DFT results

Task: estimate the GGA-PBEsol result for LaCuGa2 in R-3m (lattice parameters set to LaAuGa2 values) (remark: without LO-TO splitting).
Answer: highest phonon wavenumber at q = 0 (without LO–TO splitting) 164 cm-1

Task: estimate the GGA-PBEsol result for Ti3VC2As2 in P3m1.
Answer: lowest optical-branch frequency at the BZ center (negative for an imaginary mode) 126.0 cm-1, phonon contribution to the basal-plane electrical resistivity at 300 K 46.16 uOhm cm, phonon contribution to the c-axis resistivity at 300 K 43.23 uOhm cm, electron-phonon coupling parameter 0.476 and electron mean free path λ (300 K) 3.913 nm